Crystal, Symmetry, System, Theory, Remark, Result
cubic LiTi4S8, #216, -, DFT (PBEsol), -, theoretical density 3.14 g/cc; energy above the convex hull of competing phases 42 meV per atom; density of states at the Fermi energy 0.44 per eV per atom
Eu2RuH6, Fm-3m, -, HSE06 hybrid DFT, -, calculated Eg 1.78 eV
tetragonal Na4Cu6Mg2As4SeS12, #121, (101) slab, r2SCAN meta-GGA, may be polar, surface energy per unit area 0.38 J m-2
rhombohedral PtAu3Al4, #146, (3-1-21) slab, r2SCAN meta-GGA, -, surface energy per unit area 0.90 J m-2
orthorhombic NaSrPd4Si4, #65, -, r2SCAN meta-GGA, -, bulk modulus 100 GPa
monoclinic TlTiTaO6, #14, -, r2SCAN+U, the crystal is unstable, energy cost of O2 loss 0.81 eV per molecule
PtZnGe, F-43m, -, "RPA on RPBE's orbitals, for r2SCAN+rVV10's lowest face", -, E_surf (RPA) 1.13 J m-2
monoclinic Li7Ti4O12, #10, -, r2SCAN+U, -, shear elastic modulus 57 GPa; elastic modulus (E) 144 GPa
tetragonal SrCa2SnTe4, #139, -, HSE06 hybrid DFT, -, calculated Eg 1.27 eV
monoclinic Sc2CrZrGe4Se12, #5, (110) slab, r2SCAN+rVV10, -, surface energy per unit area 0.40 J m-2
tetragonal Y3Pd2, #127, (111) slab, r2SCAN meta-GGA, -, surface energy per unit area 1.15 J m-2
cubic NiZnAl2, #225, "(331) slab, non-spin-polarized", r2SCAN meta-GGA, perhaps lowered by a distortion, surface energy per unit area 0.64 J m-2